formula  space group  functional  bulk modulus B [GPa]
MgTaN2  R-3m  r2SCAN  236
fresnoite-type Ba2VSi2O8  -  r2SCAN  90
KLaTe4  No. 125  r2SCAN  26
YPd  No. 63  r2SCAN+rVV10  92